Calculated properties

ZrSiC2 in P6_3mc, hexagonal, Sc substitutional on Zr (Sc_Zr), 25% Sc-doped, at a (0001) biaxial strain of +1% (ordered structure's axes)
functional: DFT-PBE
total magnetization of the cell: 0.960 μ_B
highest spin moment of any atom: 0.352 μ_B

ordered W0.5Mo0.5, film, in (001) orientation,, t_film ≈ 10 Å, surface ∥ parent {211}_cubic, outermost W → V
functional: DFT-PBEsol
WF: 3.96 eV

ordered Hf0.75Ti0.25O2 in I-42m, tetragonal, neutral O vacancy (V_O) (4-fold site), 24-atom supercell, referenced to the pure elements
functional: MACE-MPA-0+D3(BJ) (machine-learned potential)
formation energy: 5.24 eV

rock-salt zirconium monocarbide
functional: DFT-PBEsol
unit cell dimension a: 4.669 Å
theoretical density: 6.737 g/cm^3
mean nearest-neighbor separation: 2.334 Å
shortest nearest-neighbor distance: 2.334 Å
expt.: a = 4.68 Å (fcc), density = 6.44 g/cm³

Hf2ScN3 in Immm
functional: DFT-PBEsol
average volume per atom: 11.2 Å^3/atom

MgCaO4 in P2_1/c, monoclinic
functional: DFT-PBEsol
speed of sound (shear waves, polycrystal): 3.643 km/s
Debye temperature derived from elastic moduli: 546.5 K

ZrHf2Se6 in C2/m, monoclinic, nanosheet, layer count 2
functional: DFT-HSE06
IP: 5.94 eV

Ge4SSeTe2 in Pmm2
functional: rev-vdW-DF2
remark: doubtful: it includes the strain energy of another functional's geometry
formation energy per atom: -0.21 eV per atom

BPC2 in P222_1, orthorhombic
functional: vdW-DF-cx
calculated bandgap: 0.73 eV

ZrO2 in P42/nmc, (100) surface, 10.8 Å film
functional: DFT (LDA)
CBM depth below vacuum: 2.73 eV
expt.: ZrO2 (phase not stated): electron affinity = 2.4 eV

YCI in C2/m, monoclinic, nanosheet, 1L nanosheet
functional: DFT (LDA)
WF: 4.65 eV

SnCo2V in Fm-3m, cubic
functional: RPBE
mean density of states in a window of roughly ±0.2 eV centred on E_F: 0.894 states/eV per atom
average v_F: 1.681 10⁵ m/s
DOS spin polarization near E_F: 94.98 %
highest spin moment of any atom: 1.056 μ_B

RuGe in Pm-3m, cubic, (110) face, 12.9 Å thick layer
functional: DFT-PBE
WF: 4.77 eV

ordered Ga0.5Al0.5N in Cm, monoclinic, (010) face, 7.9 Å thick layer
functional: DFT-PBEsol
mean nearest-neighbor separation: 1.860 Å
slab thickness between the outermost nuclei: 6.378 Å
shortest nearest-neighbor distance: 1.788 Å

Si3Ge2Sn in P3m1, trigonal
functional: PET-OMAD-S (machine-learned potential)
remark: without LO-TO splitting
highest phonon wavenumber at q = 0 (without LO–TO splitting): 451 cm-1

ScGaInSb3 in I4mm, tetragonal
functional: DFT-PBE
mean density of states in a window of roughly ±0.4 eV centred on E_F: 0.478 states/eV per atom

HfSeTe in P3m1
functional: vdW-DF-C09
remark: doubtful: it includes the strain energy of another functional's geometry
formation energy per atom: -1.10 eV per atom

Ga2AlIn3P3As3 in P31m, trigonal
functional: PBE+D3(BJ)
average volume per atom: 24.4 Å^3/atom

nickel (Ni), film, in (0001) orientation,, roughly 12 angstroms thick
functional: DFT-r2SCAN
net magnetization: 0.75 μB per atom

Sn6La10ICl in P-31m, trigonal
functional: r2SCAN+rVV10
remark: doubtful: it includes the strain energy of another functional's geometry
formation energy per atom: -1.16 eV per atom

boron monophosphide (BP), film, in (110) orientation,, roughly 10 angstroms thick
functional: DFT-PBEsol
CBM depth below vacuum: 5.17 eV

Pb2K2PSb in P3m1, trigonal, (11-20) face, 8.9 Å thick layer
functional: DFT (LDA)
remark: doubtful: it includes the strain energy of another functional's geometry
E_surf: 0.46 J/m^2

VTaC in P3m1, trigonal, N substitutional on C (N_C), sublattice concentration 1/9
functional: DFT-PBE
ΔE_sub: -1.14 eV

aluminium niobate (AlNbO4) in I-4m2, tetragonal
functional: DFT-PBEsol
calculated maximum gap around the Fermi energy: 1.745 eV
calculated electronic gap between occupied and empty levels: 1.745 eV

Mo2WSi6 in C222, orthorhombic, Ta substitutional on Mo (Ta_Mo), doped with 25% tantalum
functional: DFT-PBE
unit cell dimension a: 4.653 Å
unit cell dimension b: 8.066 Å
length of lattice vector c: 6.593 Å
⟨d⟩ from the doped site to its 10 NNs: 2.657 Å
relative change in mean atomic volume: 1.331 %

ZrCe2S6 in P-3m1, trigonal, Y substitutional on Ce (Y_Ce), sublattice concentration 1/8
functional: MACE-MPA-0+D3(BJ) (machine-learned potential)
ΔE_sub: 0.49 eV

SnCuO2 in P4mm, tetragonal
functional: PBE+D3
mean density of states in a window of roughly ±0.2 eV centred on E_F: 0.467 states/eV per atom
average v_F: 3.187 10⁵ m/s

TiSi2O6 in C222, orthorhombic, Sn substitutional on Ti (Sn_Ti), sublattice concentration 1/4
functional: DFT-PBEsol
unit cell dimension a: 5.186 Å
unit cell dimension b: 9.478 Å
length of lattice vector c: 5.853 Å
⟨d⟩ from the doped site to its 4 NNs: 1.922 Å
relative change in mean atomic volume: 0.644 %

TlSe-type TlInTe2, (101) face, 10.8 Å thick layer
functional: DFT-PBEsol
remark: doubtful: the cells may differ in a second way, such as a distortion that only some of them made, so their differences needn't come from the stated change
mean nearest-neighbor separation: 2.889 Å
slab thickness between the outermost nuclei: 9.221 Å
shortest nearest-neighbor distance: 2.651 Å

AlPt2Mg in P2_1, monoclinic, (001) face, 10.0 Å thick layer
functional: DFT-PBEsol
E_surf: 1.32 J/m^2

AlGaLi2Te4 in I-4, tetragonal, neutral Li on the Ga site (Li_Ga), supercell size: 32 atoms
functional: DFT-PBE
mean outward displacement of first-shell atoms from the defect site: 0.088 Å
largest displacement magnitude among host-lattice atoms: 0.124 Å

alpha-vanadia, (010) face, 11.6 Å thick layer
functional: DFT (LDA)
IP: 6.55 eV